DFT results

TaHfCN (space group No. 123) | r²SCAN | enthalpy of formation: -1.2 eV per atom
Zn₅Ba₄As₂O₆ (space group No. 139) | r²SCAN | enthalpy of formation: -1.7 eV per atom
RuMgB (space group No. 180) | r²SCAN | enthalpy of formation: -0.2 eV per atom
CdP2 (space group Pna21) | HSE06+D3 | enthalpy of formation: -0.1 eV per atom
SnIn₄AgNa (space group No. 123) | GGA-PBEsol | enthalpy of formation: -0.1 eV per atom
GaNdBaO₄ (space group No. 19) | r²SCAN | enthalpy of formation: -3.0 eV per atom
ZnCu₂Na₂Te₃ (space group No. 44) | r²SCAN | enthalpy of formation: -0.5 eV per atom
RbHTeO₃ (space group No. 1) | GGA-PBEsol | enthalpy of formation: -1.3 eV per atom
Au₂AgRbTe₂ (space group No. 12) | r²SCAN+rVV10 | enthalpy of formation: -0.4 eV per atom
K2Pd3Se4 (space group Fddd) | r²SCAN | enthalpy of formation: -0.8 eV per atom
RhNiAs (space group No. 129) | r²SCAN | enthalpy of formation: -0.4 eV per atom
GaZn₂SbSe₂ (space group No. 156) | r²SCAN+rVV10 | enthalpy of formation: -0.6 eV per atom
CuTbS₂ (space group No. 14) | r²SCAN | enthalpy of formation: -1.6 eV per atom
TiVSi4 (space group F222) | GGA-PBEsol | enthalpy of formation: -0.6 eV per atom
ZrBaB₂O₆ (space group No. 31) | r²SCAN | enthalpy of formation: -3.1 eV per atom
δ-alumina trihydrate | r²SCAN | enthalpy of formation: -1.9 eV per atom [experiment: Al(OH)3 (phase not stated): formation enthalpy = -1282 kJ/mol]